DFT results

1. rearranged form of bare β-Si3N4(0001), one impact of a neutral 5 eV H atom, incident along the normal, on a line that passes 1.78 Å from N 0.8 Å below the top and 0.46 Å from Si 1.9 Å below the top, slab at 0 K, depths below the host's highest atom, negative above it: r²SCAN molecular dynamics (remark: one trajectory, not a mean) distance from the projectile to its nearest atom (at 0.3 fs) 2.86 Å, distance from the projectile to its nearest atom (at 2.3 fs) 2.40 Å, distance from the projectile to its nearest atom (at 4.3 fs) 2.03 Å, distance from the projectile to its nearest atom (at 6.4 fs) 1.51 Å, distance from the projectile to its nearest atom (at 8.7 fs) 1.11 Å, distance from the projectile to its nearest atom (at 10 fs) 1.24 Å
2. free monolayer of h-BN, one impact of a neutral 5 eV H atom, incident along the normal, aimed at a point 0.1 Å from the highest B atom, on a line that passes 0.10 Å from B at the top and 1.38 Å from N at the top, slab at 0 K, depths below the host's highest atom, negative above it: r²SCAN molecular dynamics (remark: one trajectory, not a mean) distance from the projectile to its nearest atom (at 12.7 fs) 2.17 Å, distance from the projectile to its nearest atom (at 14.9 fs) 2.85 Å
3. WS2 monolayer, one impact of a neutral 25 eV Ar atom, normally incident, impact parameters 0.49 Å (S, at the top) and 1.42 Å (W, 1.6 Å below the top), 0 K, depth zero at the highest host atom, positive inward, negative outward: r²SCAN molecular dynamics (remark: one trajectory, not a mean) distance from the projectile to its nearest atom (at 1.2 fs) 3.70 Å, distance from the projectile to its nearest atom (at 7.1 fs) 3.06 Å, distance from the projectile to its nearest atom (at 13.1 fs) 2.43 Å, distance from the projectile to its nearest atom (at 19.4 fs) 1.87 Å, distance from the projectile to its nearest atom (at 25.6 fs) 1.63 Å, distance from the projectile to its nearest atom (at 29.6 fs) 1.74 Å
4. Si0.5Ge0.5(100)-(2×1), with one Cl on each dimer atom, one impact of a neutral 50 eV Ar atom, incident along the normal, aimed at a point 0.1 Å from the highest Si atom, on a line that passes 0.64 Å from Cl 1.9 Å above the top and 0.10 Å from Si at the top, slab at 0 K, depths below the host's highest atom, negative above it: r²SCAN molecular dynamics (remark: one trajectory, not a mean) distance from the projectile to its nearest atom (at 34.1 fs) 2.38 Å, distance from the projectile to its nearest atom (at 58.4 fs) 1.98 Å, distance from the projectile to its nearest atom (at 92.4 fs) 2.66 Å, distance from the projectile to its nearest atom (at 174.7 fs) 3.79 Å, distance from the projectile to its nearest atom (at 221.2 fs) 4.18 Å